Relaxed structures from a DFT study of these cases:
- N on O's site with added H near the interface of amorphous Al2O3 on amorphous In3GaZn2O8
- N on O's site near the interface of amorphous Al2O3 on amorphous In3GaZn2O8

They can include metastable forms and reference structures, such as a clean host or a free molecule. Learned potentials proposed many of the starting structures, and made any amorphous part.

A periodic cell (Al52Ga10HIn30NO157Zn20, charge +1, net moment 1 μB), relaxed in r2SCAN:
271
Lattice="11 0 0 0 11 0 0 0 26.1985" pbc="T T T"
O 7.524 9.466 0.245
O 0.315 10.065 0.208
In 8.244 3.508 0.368
In 2.529 3.755 0.629
O 5.549 7.151 0.638
Zn 6.908 0.223 0.813
Zn 3.571 0.331 0.751
O 9.181 5.189 1.021
Ga 5.716 5.255 1.04
In 3.466 7.456 1.095
In 9.373 9.108 1.087
O 5.945 3.188 1.164
O 1.309 7.732 1.166
O 3.834 5.223 1.403
In 0.048 6.047 1.402
Zn 0.027 2.435 1.604
O 9.163 2.233 1.706
O 3.249 9.687 1.745
O 3.273 2.034 1.897
Zn 1.31 9.686 1.958
O 1.008 3.984 2.271
O 5.844 0.087 2.447
O 9.396 7.5 2.436
O 0.832 0.773 2.531
O 8.825 10.516 2.586
Zn 8.404 5.738 2.711
In 5.304 2.095 2.796
O 6.464 5.621 2.797
O 3.936 7.279 3.163
Ga 2.31 1.495 3.42
Zn 4.151 5.232 3.386
Ga 10.309 0.102 3.487
Zn 8.846 2.739 3.517
O 0.54 6.535 3.616
O 0.211 9.443 3.645
In 4.292 9.483 3.552
O 7.133 1.981 3.934
O 9.386 4.521 4.014
Ga 10.159 7.744 4.143
O 4.686 3.53 4.205
In 7.273 10.696 4.17
O 3.597 0.437 4.267
In 0.596 4.47 4.298
Zn 2.294 7.141 4.265
O 6.137 8.935 4.254
O 10.002 1.497 4.597
In 6.398 6.905 4.606
O 1.701 2.522 4.83
O 2.641 5.296 4.786
O 8.517 7.146 5.065
O 2.933 8.755 5.176
Zn 1.155 9.497 5.381
In 6.376 2.897 5.642
O 8.83 10.144 5.633
O 6.811 5.017 5.754
In 3.186 3.687 5.866
O 10.842 8.091 5.93
Zn 4.356 0.509 6.046
O 6.364 0.498 5.997
In 8.943 5.03 6.066
O 0.067 4.849 6.292
O 5.189 7.005 6.359
In 9.202 1.046 6.485
Zn 1.217 1.585 6.557
O 4.593 2.421 6.653
O 8.186 2.973 6.757
In 8.874 8.421 6.929
O 1.207 10.665 6.866
Zn 0.412 6.546 7.1
In 3.824 8.303 7.12
Zn 5.957 5.646 7.425
O 10.672 1.931 7.582
O 2.186 2.975 7.639
O 4.303 10.332 7.619
O 9.35 6.438 7.682
N 1.803 7.715 7.866
In 6.432 10.752 8.015
O 7.212 8.752 8.201
Ga 0.969 9.451 8.221
O 4.19 4.854 8.33
H 3.286 5.196 8.31
O 8.365 0.559 8.363
In 3.99 2.563 8.705
O 10.186 9.21 8.824
O 5.96 1.744 8.876
In 7.812 2.756 8.856
O 6.82 4.838 8.966
In 0.411 3.083 9.087
Zn 8.66 5.623 9.289
O 4.243 8.095 9.323
O 9.461 3.872 9.677
Zn 2.423 7.427 9.796
O 1.757 9.737 9.879
In 3.887 10.155 9.886
O 3.195 1.138 9.998
In 9.353 0.069 10.105
In 6.743 8.341 10.229
O 6.003 10.34 10.204
In 5.065 5.115 10.335
O 10.825 1.457 10.439
O 1.913 3.747 10.351
Ga 10.288 8.081 10.355
O 8.648 7.198 10.485
O 0.693 6.934 10.588
Zn 1.429 0.471 10.696
O 4.688 3.168 10.723
O 7.995 1.631 10.844
Zn 6.016 1.496 10.893
O 3.327 6.272 11.113
O 6.145 6.553 11.278
O 9.915 9.539 11.521
Ga 3.044 2.682 11.561
In 9.313 2.892 11.819
In 1.524 5.286 11.861
O 3.731 9.577 12.035
Zn 8.048 6.311 12.188
O 2.096 1.27 12.343
In 4.537 7.554 12.314
O 10.871 4.051 12.383
O 7.97 4.457 12.539
O 6.33 8.726 12.54
O 5.276 1.292 12.68
O 2.955 4.027 12.832
Zn 5.455 10.42 12.845
O 10.021 1.41 13.312
Ga 9.939 8.998 13.303
O 8.712 7.593 13.492
Ga 0.838 1.435 13.632
O 0.628 8.37 13.713
In 2.443 9.482 13.658
O 0.963 5.661 14.014
O 3.437 7.558 14
Al 10.97 4.237 14.12
Ga 5.872 2.103 14.193
O 5.69 3.945 14.197
Al 7.551 4.215 14.249
Zn 3.838 4.488 14.383
O 7.685 2.418 14.476
In 7.142 8.532 14.552
O 1.284 10.942 14.598
O 0.932 2.899 14.728
O 6.297 10.437 14.671
O 9.392 9.931 14.818
O 9.438 4.533 14.944
Al 0.75 7.09 14.941
In 9.127 1.089 15.22
O 7.281 5.72 15.307
O 3.059 9.4 15.719
O 10.204 7.257 15.841
O 5.221 1.59 15.905
O 4.044 5.784 15.894
Al 8.967 5.971 15.922
Al 3.643 7.653 15.854
O 5.623 7.698 15.906
O 1.919 6.907 16.213
Al 6.112 0.077 16.282
O 2.998 3.545 16.272
Al 9.758 8.961 16.309
Al 1.814 10.531 16.29
Al 5.773 5.862 16.356
Al 1.214 2.66 16.494
O 8.07 8.476 16.608
O 10.375 2.078 16.679
Al 2.363 5.212 16.689
O 7.797 0.403 16.78
O 2.044 1.161 16.878
Al 4.525 2.882 16.949
O 0.27 9.727 16.942
O 0.63 4.33 17.036
O 5.733 4.188 17.187
Al 9.762 3.578 17.418
O 5.476 9.858 17.387
O 8.869 5.153 17.488
Al 6.526 8.29 17.474
O 8.023 2.884 17.835
O 6.606 6.424 17.94
O 3.848 7.765 17.857
Al 7.249 4.463 18.098
O 2.571 10.271 18.21
Al 7.89 1.228 18.343
Al 4.071 9.42 18.346
O 4.19 2.051 18.446
O 2.532 5.32 18.444
Al 2.522 1.154 18.711
Al 0.811 9.632 18.681
O 1.406 2.592 18.812
Al 2.695 6.98 18.944
Al 1.091 4.392 19.085
O 6.442 0.619 19.168
O 10.17 3.506 19.199
O 1.309 8.013 19.162
O 6.798 8.569 19.235
O 10.128 9.107 19.276
O 9.305 0.891 19.361
Al 10.862 1.865 19.545
O 0.01 5.767 19.451
O 0.767 0.223 19.564
Al 7.184 6.835 19.676
O 7.471 4.769 19.855
Al 10.638 7.454 19.911
Al 5.049 1.574 19.96
Al 9.405 5.058 19.974
O 8.894 6.83 20.034
O 4.502 9.391 20.14
Al 6.349 10.02 20.288
Al 9.445 10.365 20.266
O 3.329 0.91 20.395
O 3.401 6.807 20.548
O 1.812 4.333 20.897
O 5.902 6.426 20.861
O 5.877 2.872 20.954
O 7.938 10.231 21.076
O 0.403 1.919 21.284
Al 6.098 4.674 21.309
Al 4.791 7.797 21.294
O 5.539 0.4 21.394
Al 0.915 0.205 21.469
Al 3.762 10.515 21.482
Al 2.911 5.522 21.642
O 0.12 7.446 21.626
O 2.049 9.847 21.555
O 9.793 4.652 21.653
O 10.375 10.413 21.743
O 6.127 8.815 21.975
Al 1.345 3.113 22.084
O 4.33 4.6 22.209
Al 6.453 1.723 22.285
Al 1.667 8.169 22.393
Al 0.081 5.773 22.539
O 3.589 8.28 22.588
O 8.123 2.272 22.688
Al 7.524 9.576 22.66
O 7.144 4.854 22.823
O 1.859 6.321 22.811
O 2.732 2.415 22.995
Al 8.763 4.05 22.963
O 0.621 4.06 23.331
O 3.945 10.921 23.301
O 0.97 0.424 23.44
Al 10.412 9.998 23.437
Al 4.101 3.414 23.511
O 8.94 8.897 23.483
O 7.01 0.078 23.598
O 5.547 2.397 23.688
O 9.828 5.904 23.809
Al 2.608 0.865 23.878
O 0.702 8.806 23.869
O 4.958 6.427 24.11
Al 8.438 1.418 24.246
Al 6.508 5.75 24.235
Al 4.092 7.897 24.214
Al 9.208 7.379 24.436
Al 5.372 10.79 24.355
O 9.783 0.309 24.576
O 9.293 3.373 24.595
O 7.51 7.099 24.849
O 5.334 9.087 24.827
Al 0.016 3.874 24.95
O 3.961 3.388 25.296
Al 0.481 0.615 25.36
O 2.77 8.046 25.355
O 2.3 0.627 25.556
Al 5.639 2.587 25.597
O 6.545 4.583 25.573
Al 0.974 8.41 25.629
O 7.41 1.774 25.663
O 5.146 0.756 25.835
O 10.217 7.761 25.832
Al 6.503 8.197 25.827
O 0.414 2.347 25.851
O 0.966 4.966 25.972

A periodic cell (Al52Ga10HIn30NO157Zn20, charge +1, net moment 1 μB), relaxed in r2SCAN:
271
Lattice="11 0 0 0 11 0 0 0 26.1985" pbc="T T T"
O 7.522 9.459 0.243
O 0.347 10.122 0.194
In 8.28 3.511 0.309
In 2.515 3.763 0.596
O 5.563 7.125 0.611
Zn 3.554 0.36 0.748
Zn 6.891 0.21 0.826
Ga 5.717 5.233 1.037
O 9.214 5.197 0.991
In 3.482 7.461 1.088
In 9.376 9.144 1.106
O 5.939 3.183 1.155
O 1.331 7.772 1.174
O 3.834 5.222 1.393
In 0.068 6.083 1.406
Zn 0.017 2.484 1.569
O 9.154 2.255 1.693
O 3.258 9.71 1.732
O 3.272 2.059 1.893
Zn 1.317 9.725 1.95
O 1.01 4.009 2.266
O 9.386 7.516 2.439
O 5.836 0.097 2.458
O 0.825 0.812 2.516
O 8.815 10.551 2.581
Zn 8.411 5.741 2.672
In 5.298 2.109 2.796
O 6.476 5.62 2.784
O 3.946 7.29 3.154
Ga 2.302 1.525 3.411
Zn 4.132 5.236 3.373
Ga 10.309 0.14 3.471
Zn 8.832 2.763 3.501
In 4.295 9.506 3.541
O 0.539 6.558 3.612
O 0.2 9.475 3.633
O 7.127 1.995 3.934
O 9.382 4.541 4.001
Ga 10.151 7.761 4.142
O 4.68 3.546 4.204
O 6.137 8.945 4.245
In 7.268 10.71 4.176
O 3.585 0.458 4.26
In 0.59 4.486 4.288
Zn 2.298 7.159 4.253
O 9.991 1.523 4.591
In 6.395 6.912 4.586
O 1.694 2.542 4.829
O 2.635 5.314 4.782
O 8.511 7.164 5.069
O 2.932 8.774 5.161
Zn 1.152 9.518 5.364
In 6.37 2.912 5.64
O 8.821 10.161 5.634
O 6.806 5.03 5.746
In 3.18 3.706 5.864
O 10.84 8.113 5.923
Zn 4.343 0.524 6.041
O 6.351 0.512 5.994
In 8.937 5.049 6.054
O 0.06 4.864 6.283
O 5.189 7.021 6.348
In 9.197 1.064 6.478
Zn 1.215 1.598 6.551
O 4.585 2.436 6.65
O 8.182 2.988 6.753
In 8.867 8.435 6.923
O 1.213 10.678 6.856
Zn 0.407 6.562 7.089
In 3.821 8.316 7.108
Zn 5.955 5.664 7.416
O 10.672 1.931 7.584
O 2.179 2.99 7.637
O 4.296 10.345 7.614
O 9.351 6.454 7.678
N 1.8 7.728 7.855
In 6.425 10.765 8.01
O 7.209 8.766 8.201
Ga 0.968 9.464 8.21
O 4.186 4.868 8.321
H 3.283 5.214 8.303
O 8.358 0.573 8.355
In 3.984 2.576 8.701
O 10.185 9.223 8.818
O 5.954 1.757 8.871
In 7.808 2.768 8.85
O 6.818 4.852 8.957
In 0.408 3.094 9.082
Zn 8.658 5.634 9.28
O 4.235 8.104 9.314
O 9.458 3.883 9.671
Zn 2.419 7.435 9.786
O 1.751 9.75 9.872
In 3.881 10.164 9.879
O 3.192 1.15 9.998
In 9.353 0.077 10.092
In 6.744 8.354 10.226
O 5.994 10.351 10.201
O 1.913 3.755 10.346
In 5.065 5.126 10.324
Ga 10.287 8.091 10.347
O 10.819 1.469 10.439
O 8.647 7.208 10.48
O 0.692 6.943 10.583
Zn 1.424 0.481 10.693
O 4.686 3.18 10.72
O 7.992 1.638 10.838
Zn 6.013 1.506 10.887
O 3.325 6.279 11.105
O 6.144 6.563 11.271
O 9.915 9.548 11.515
Ga 3.042 2.688 11.556
In 9.313 2.896 11.811
In 1.523 5.293 11.853
O 3.726 9.584 12.031
Zn 8.048 6.316 12.179
O 2.093 1.277 12.341
In 4.534 7.561 12.304
O 10.874 4.053 12.374
O 7.965 4.46 12.528
O 6.328 8.733 12.534
O 5.273 1.299 12.676
O 2.948 4.031 12.831
Zn 5.453 10.428 12.837
O 10.019 1.42 13.313
Ga 9.937 9.004 13.296
O 8.71 7.599 13.485
Ga 0.836 1.44 13.632
O 0.625 8.374 13.71
In 2.441 9.485 13.654
O 0.962 5.663 14.009
O 3.439 7.56 13.995
Al 10.97 4.239 14.109
Ga 5.869 2.11 14.188
O 5.688 3.952 14.192
Al 7.551 4.22 14.239
Zn 3.84 4.501 14.371
O 7.681 2.424 14.475
In 7.139 8.535 14.545
O 1.281 10.944 14.596
O 0.924 2.902 14.733
O 6.294 10.439 14.665
O 9.393 9.937 14.813
O 9.434 4.54 14.922
Al 0.747 7.091 14.935
In 9.124 1.096 15.219
O 7.279 5.723 15.302
O 3.054 9.4 15.715
O 10.201 7.257 15.836
Al 3.643 7.654 15.849
O 5.218 1.593 15.899
O 4.044 5.783 15.891
Al 8.968 5.966 15.913
O 5.623 7.698 15.903
O 1.918 6.907 16.208
Al 6.109 0.08 16.276
O 2.991 3.544 16.276
Al 9.756 8.962 16.3
Al 1.808 10.529 16.287
Al 5.775 5.861 16.353
Al 1.208 2.661 16.499
O 8.069 8.483 16.603
O 10.37 2.08 16.689
Al 2.362 5.212 16.686
O 7.792 0.408 16.779
O 2.034 1.158 16.879
Al 4.521 2.883 16.945
O 0.265 9.725 16.944
O 0.624 4.329 17.051
O 5.732 4.187 17.188
Al 9.761 3.576 17.439
O 5.475 9.861 17.383
O 8.867 5.147 17.477
Al 6.526 8.293 17.468
O 8.021 2.88 17.849
O 3.849 7.768 17.849
O 6.611 6.422 17.937
Al 7.252 4.462 18.097
O 2.568 10.266 18.209
Al 7.889 1.221 18.346
Al 4.072 9.421 18.343
O 4.185 2.041 18.438
O 2.531 5.323 18.439
Al 2.515 1.146 18.709
Al 0.809 9.628 18.683
O 1.401 2.589 18.812
Al 2.699 6.982 18.936
Al 1.095 4.392 19.084
O 6.444 0.607 19.177
O 10.161 3.505 19.225
O 1.308 8.007 19.159
O 6.806 8.569 19.229
O 10.132 9.104 19.291
O 9.303 0.887 19.367
Al 10.861 1.863 19.549
O 0.009 5.757 19.479
O 0.768 0.223 19.567
Al 7.191 6.836 19.67
Al 5.04 1.556 19.945
O 7.478 4.763 19.857
Al 10.644 7.452 19.923
Al 9.405 5.058 20.012
O 8.896 6.829 20.046
O 4.508 9.386 20.137
Al 6.356 10.008 20.294
Al 9.449 10.363 20.276
O 3.334 0.893 20.39
O 3.417 6.806 20.532
O 5.874 2.863 20.93
O 1.829 4.327 20.881
O 5.908 6.42 20.85
O 7.943 10.222 21.088
O 0.404 1.923 21.287
Al 6.09 4.67 21.29
Al 4.799 7.79 21.284
O 5.534 0.384 21.403
Al 0.916 0.209 21.474
Al 3.759 10.495 21.491
Al 2.928 5.517 21.62
O 0.133 7.442 21.635
O 2.044 9.845 21.554
O 9.758 4.679 21.715
O 10.379 10.417 21.752
O 6.143 8.793 21.961
Al 1.369 3.111 22.074
O 4.342 4.589 22.186
Al 6.416 1.722 22.255
Al 1.681 8.172 22.396
Al 0.129 5.779 22.561
O 3.609 8.302 22.577
O 8.107 2.177 22.679
Al 7.544 9.527 22.659
O 7.141 4.806 22.804
O 1.908 6.336 22.794
Al 8.705 3.909 22.907
O 2.759 2.405 22.964
O 0.678 4.081 23.311
O 3.939 10.911 23.316
O 0.974 0.432 23.445
Al 10.438 9.996 23.447
Al 4.111 3.414 23.5
O 8.971 8.875 23.483
O 7.014 0.006 23.63
O 5.552 2.384 23.675
Al 2.612 0.881 23.88
O 0.727 8.81 23.875
O 10.073 5.96 23.963
O 4.992 6.42 24.065
Al 8.344 1.259 24.229
Al 6.534 5.727 24.221
Al 4.104 7.875 24.201
Al 5.36 10.758 24.369
Al 9.268 7.384 24.474
O 9.777 0.299 24.573
O 9.272 3.481 24.553
O 7.554 7.072 24.831
O 5.348 9.056 24.82
Al 10.97 4.06 24.905
O 3.973 3.396 25.279
O 2.789 8.047 25.348
Al 0.467 0.696 25.352
O 2.291 0.738 25.564
Al 5.643 2.586 25.594
O 6.549 4.564 25.559
Al 0.995 8.447 25.64
O 7.411 1.76 25.652
O 5.145 0.748 25.832
O 0.362 2.446 25.809
Al 6.529 8.171 25.812
O 10.228 7.83 25.879
O 1.008 5.035 25.975

A periodic cell (Al52Ga10HIn30NO157Zn20, charge +2), relaxed in r2SCAN:
271
Lattice="11 0 0 0 11 0 0 0 26.1985" pbc="T T T"
O 0.351 10.128 0.207
In 8.31 3.479 0.326
O 7.536 9.455 0.258
In 2.535 3.772 0.594
O 5.593 7.118 0.617
Zn 3.562 0.376 0.745
Zn 6.866 0.194 0.813
Ga 5.745 5.231 1.026
O 9.225 5.178 1.006
In 3.507 7.455 1.069
In 9.389 9.158 1.121
O 5.986 3.176 1.166
O 1.354 7.778 1.179
O 3.866 5.214 1.394
In 0.064 6.107 1.379
Zn 0.043 2.491 1.568
O 3.277 9.716 1.713
O 9.186 2.247 1.751
O 3.32 2.072 1.901
Zn 1.341 9.73 1.948
O 1.042 4.002 2.269
O 9.369 7.516 2.446
O 5.853 0.1 2.475
O 0.857 0.829 2.547
O 8.842 10.553 2.629
Zn 8.418 5.718 2.681
In 5.353 2.118 2.81
O 6.48 5.609 2.794
O 3.972 7.3 3.13
Ga 2.355 1.545 3.411
Zn 4.19 5.232 3.363
Ga 10.344 0.146 3.484
In 4.319 9.5 3.514
Zn 8.876 2.735 3.562
O 0.537 6.575 3.599
O 0.212 9.465 3.634
O 7.179 1.959 3.99
O 9.398 4.523 4.014
Ga 10.145 7.762 4.138
O 4.721 3.532 4.24
Zn 2.309 7.17 4.181
In 7.27 10.694 4.191
O 3.571 0.419 4.263
In 0.615 4.52 4.267
O 6.148 8.937 4.253
In 6.413 6.899 4.593
O 10.122 1.48 4.713
O 2.662 5.335 4.737
O 1.778 2.596 4.841
O 8.523 7.152 5.088
O 2.94 8.755 5.141
Zn 1.18 9.512 5.347
In 6.336 2.825 5.701
O 6.81 4.964 5.733
O 8.788 10.144 5.684
In 3.249 3.811 5.899
O 10.843 8.135 5.936
O 6.323 0.51 6.03
Zn 4.274 0.439 6.059
In 8.92 5.028 6.063
Zn 0.928 1.575 6.21
O 0.051 4.892 6.25
O 5.223 6.999 6.335
In 9.134 1.029 6.55
O 4.442 2.332 6.651
O 8.172 2.947 6.795
O 1.219 10.711 6.809
In 8.841 8.409 6.957
Zn 0.387 6.577 7.064
In 3.793 8.236 7.062
Zn 5.856 5.514 7.37
O 10.723 1.883 7.589
O 4.292 10.252 7.614
O 2.073 3.395 7.728
O 9.363 6.439 7.686
N 1.739 7.757 7.855
In 6.397 10.733 8.041
H 2.325 4.239 8.151
O 4.211 4.766 8.202
Ga 0.935 9.521 8.19
O 7.208 8.755 8.255
O 8.33 0.562 8.42
In 4.033 2.622 8.708
O 10.158 9.226 8.8
O 5.943 1.727 8.894
In 7.767 2.777 8.906
O 6.865 4.819 8.954
In 0.311 3.035 9.167
Zn 8.645 5.623 9.28
O 4.082 8.027 9.264
O 9.429 3.861 9.719
Zn 2.362 7.32 9.69
In 3.817 10.143 9.848
O 3.152 1.167 9.896
O 1.694 9.783 9.86
In 4.984 5.174 10.139
In 9.301 0.06 10.16
O 5.919 10.3 10.203
Ga 10.278 8.092 10.316
In 6.799 8.359 10.294
O 1.844 3.758 10.375
O 10.775 1.435 10.49
O 0.662 6.9 10.506
O 8.656 7.181 10.501
Zn 1.426 0.509 10.693
O 4.667 3.225 10.745
Zn 5.959 1.533 10.914
O 7.944 1.619 10.891
O 3.23 6.293 11.075
O 6.076 6.548 11.199
O 9.887 9.513 11.518
Ga 3.025 2.75 11.554
In 9.25 2.871 11.89
In 1.445 5.301 11.871
O 3.709 9.554 12.004
Zn 8.023 6.29 12.187
O 2.107 1.323 12.322
In 4.514 7.528 12.28
O 10.833 4.026 12.403
O 6.325 8.702 12.527
O 7.934 4.455 12.566
O 5.241 1.273 12.686
O 2.938 4.103 12.83
Zn 5.436 10.399 12.824
O 10.028 1.391 13.329
Ga 9.923 8.976 13.305
O 8.69 7.577 13.488
Ga 0.85 1.435 13.629
In 2.44 9.45 13.646
O 0.618 8.351 13.698
O 0.914 5.66 14.002
O 3.448 7.532 13.985
Al 10.949 4.22 14.14
Ga 5.864 2.075 14.195
O 5.673 3.915 14.232
Al 7.526 4.199 14.274
O 7.684 2.393 14.447
Zn 3.84 4.492 14.395
In 7.128 8.517 14.556
O 1.303 10.932 14.573
O 0.939 2.895 14.734
O 6.282 10.421 14.658
O 9.389 9.919 14.816
Al 0.732 7.082 14.943
O 9.419 4.507 14.967
In 9.127 1.078 15.231
O 7.27 5.706 15.323
O 3.054 9.379 15.703
O 10.191 7.247 15.842
O 5.222 1.573 15.909
O 4.044 5.776 15.907
Al 8.957 5.957 15.935
Al 3.645 7.639 15.851
O 5.622 7.687 15.911
O 1.917 6.891 16.198
Al 6.108 0.059 16.276
O 2.998 3.536 16.272
Al 9.751 8.953 16.31
Al 1.816 10.516 16.275
Al 5.77 5.852 16.378
Al 1.213 2.649 16.509
O 8.065 8.47 16.608
O 10.376 2.071 16.689
Al 2.361 5.201 16.693
O 7.792 0.392 16.779
O 2.043 1.143 16.868
Al 4.527 2.871 16.948
O 0.27 9.715 16.933
O 0.625 4.324 17.044
O 5.733 4.177 17.207
Al 9.763 3.572 17.433
O 5.477 9.848 17.388
O 8.87 5.146 17.503
Al 6.526 8.283 17.479
O 8.027 2.87 17.842
O 3.847 7.759 17.849
O 6.61 6.416 17.952
Al 7.255 4.448 18.111
O 2.572 10.253 18.202
Al 7.89 1.211 18.346
O 4.185 2.028 18.438
O 2.529 5.314 18.443
Al 4.075 9.41 18.351
Al 2.519 1.131 18.703
Al 0.813 9.62 18.674
O 1.403 2.577 18.793
Al 2.7 6.973 18.939
Al 1.099 4.378 19.091
O 6.448 0.6 19.183
O 10.17 3.499 19.224
O 1.308 7.998 19.16
O 6.812 8.563 19.238
O 10.134 9.096 19.282
O 9.307 0.878 19.365
Al 10.865 1.852 19.543
O 0.019 5.747 19.501
O 0.775 0.212 19.559
Al 7.196 6.832 19.678
Al 5.041 1.548 19.945
O 7.486 4.75 19.868
Al 10.646 7.447 19.92
Al 9.408 5.047 20.019
O 8.904 6.822 20.052
O 4.513 9.378 20.142
Al 6.362 10.002 20.301
Al 9.453 10.354 20.275
O 3.334 0.883 20.391
O 3.425 6.797 20.531
O 5.875 2.856 20.93
O 1.841 4.308 20.877
O 5.915 6.412 20.858
O 7.95 10.214 21.095
O 0.415 1.913 21.28
Al 6.096 4.663 21.294
Al 4.806 7.782 21.284
O 5.537 0.377 21.41
Al 0.927 0.199 21.463
Al 3.767 10.49 21.494
Al 2.939 5.502 21.611
O 0.138 7.437 21.639
O 2.053 9.836 21.559
O 9.758 4.676 21.728
O 10.391 10.404 21.747
O 6.148 8.784 21.968
Al 1.379 3.096 22.076
O 4.349 4.582 22.193
Al 6.419 1.72 22.251
Al 1.694 8.169 22.402
Al 0.134 5.763 22.561
O 3.617 8.286 22.581
O 8.112 2.158 22.687
Al 7.555 9.509 22.662
O 7.145 4.791 22.806
O 1.909 6.328 22.775
Al 8.703 3.886 22.91
O 2.769 2.395 22.97
O 0.691 4.072 23.31
O 3.941 10.898 23.324
O 0.977 0.424 23.448
Al 10.452 9.995 23.445
Al 4.121 3.405 23.505
O 8.988 8.865 23.487
O 7.023 10.983 23.641
O 5.564 2.373 23.68
Al 2.615 0.873 23.883
O 0.735 8.803 23.881
O 10.121 5.961 23.99
O 5.008 6.411 24.082
Al 8.338 1.223 24.228
Al 6.551 5.715 24.224
Al 4.123 7.868 24.201
Al 5.366 10.748 24.369
Al 9.292 7.379 24.483
O 9.783 0.287 24.577
O 9.273 3.503 24.56
O 7.577 7.06 24.834
O 5.362 9.049 24.83
Al 10.969 4.085 24.899
O 3.992 3.392 25.287
O 2.8 8.039 25.343
Al 0.465 0.705 25.351
O 2.29 0.752 25.57
Al 5.667 2.59 25.595
O 6.566 4.546 25.56
Al 1.01 8.45 25.645
O 7.432 1.745 25.661
O 5.16 0.744 25.834
O 0.348 2.452 25.812
Al 6.552 8.163 25.812
O 10.243 7.824 25.901
O 1.023 5.038 25.98
